Calculated properties

formula, space group, method, result
AsClF4, Imm2, "r²SCAN+rVV10, averaged at 300 K", ⟨mh*⟩ 26.15 m0
vacancy-ordered double perovskite SnCs2Cl6, -, "r²SCAN+rVV10, averaged at 300 K", ⟨mh*⟩ 2.47 m0
bismoclite (BiOCl), -, "r²SCAN+rVV10, averaged at 300 K", ⟨mh*⟩ 1.11 m0
PbHgB2O6, R-3, "r²SCAN+rVV10, averaged at 300 K", ⟨mh*⟩ 1.63 m0
elpasolite BiNaCs2Cl6, -, "r²SCAN+rVV10, averaged at 300 K", ⟨mh*⟩ 2.81 m0
PbLi2F6, R-3, "r²SCAN+rVV10, averaged at 300 K", ⟨mh*⟩ 5.18 m0
PbAs2O6, P-31m, "a calculation of effective masses (r²SCAN on HSE06+D3's structure, without spin-orbit coupling)", ⟨mh*⟩ 0.64 m0; conduction-band density of states effective mass 0.39 m0; lightest principal electron mass 0.38 m0; effective electron mass mn* in the direction of largest mass 0.44 m0; energy separation to the next conduction band at the CBM 2.27 eV; density of states effective mass of holes mdh 1.08 m0
GaTlCl4, I-42m, "r²SCAN+rVV10, averaged at 300 K", ⟨mh*⟩ 1.18 m0
CaAs2O6, P-31m, "r²SCAN+rVV10, averaged at 300 K", ⟨mh*⟩ 5.65 m0
PbAl2O4, Ama2, "r²SCAN, averaged at 300 K", ⟨mh*⟩ 2.78 m0
SnNa2Cl6, R-3, "r²SCAN+rVV10, averaged at 300 K", ⟨mh*⟩ 4.32 m0
scheelite-type WCaO4, -, "r²SCAN, averaged at 300 K", ⟨mh*⟩ 3.17 m0
HgSr2Br6, R-3, "r²SCAN, averaged at 300 K", ⟨mh*⟩ 4.08 m0
InAsO4, I4_1/a, "r²SCAN+rVV10, averaged at 300 K", ⟨mh*⟩ 4.32 m0
SnTl2Cl6, Fm-3m, "r²SCAN+rVV10, averaged at 300 K", ⟨mh*⟩ 1.53 m0
rhombohedral YOF, R-3m, "r²SCAN+rVV10, averaged at 300 K", ⟨mh*⟩ 2.88 m0
Sn2TlF5, P2_1/m, "r²SCAN, averaged at 300 K", ⟨mh*⟩ 2.37 m0
YInF6, P21/m, "r²SCAN+rVV10, averaged at 300 K", ⟨mh*⟩ 5.33 m0
InLiO2, Pna2_1, "r²SCAN+rVV10, averaged at 300 K", ⟨mh*⟩ 2.45 m0
HgThV2O8, I-4m2, "r²SCAN+rVV10, averaged at 300 K", ⟨mh*⟩ 7.81 m0
Cs2TiO3, Cmcm, "r²SCAN+rVV10, averaged at 300 K", ⟨mh*⟩ 8.36 m0
Hg2BeF6, C2/c, "r²SCAN+rVV10, averaged at 300 K", ⟨mh*⟩ 7.95 m0
GaOCl, Pmmn, "r²SCAN+rVV10, averaged at 300 K", ⟨mh*⟩ 1.93 m0
monoclinic AlGaO3, C2/m, "r²SCAN+rVV10, averaged at 300 K", ⟨mh*⟩ 3.40 m0
CdPb2TeO6, R-3, "r²SCAN+rVV10, averaged at 300 K", ⟨mh*⟩ 1.61 m0
HgThAs2O8, I-4m2, "r²SCAN+rVV10, averaged at 300 K", ⟨mh*⟩ 1.24 m0
CdAs2O6, P-31m, "r²SCAN+rVV10, averaged at 300 K", ⟨mh*⟩ 1.68 m0
PbSbO3Cl, R-3, "a calculation of effective masses (r²SCAN on HSE06+D3's structure, without spin-orbit coupling)", ⟨mh*⟩ 4.39 m0; conduction-band density of states effective mass 0.50 m0; lightest principal electron mass 0.49 m0; effective electron mass mn* in the direction of largest mass 0.52 m0; energy separation to the next conduction band at the CBM 1.35 eV; density of states effective mass of holes mdh 4.06 m0
LiBiMgCl6, R3, "r²SCAN+rVV10, averaged at 300 K", ⟨mh*⟩ 4.08 m0
SrBiO2Cl, Cmcm, "r²SCAN+rVV10, averaged at 300 K", ⟨mh*⟩ 2.51 m0
vacancy-ordered double perovskite TiK2Cl6, Fm-3m, "r²SCAN+rVV10, averaged at 300 K", ⟨mh*⟩ 1.76 m0
scheelite-type PbWO4, I41/a, "r²SCAN+rVV10, averaged at 300 K", ⟨mh*⟩ 1.60 m0